Simulation summary

## cubic Cl6 Cs1 K1 Te1 (F4̄3m, no. 216)
rSCAN results
remark: doubtful: it includes the strain energy of another functional's geometry
ΔEf: -1.46 eV/atom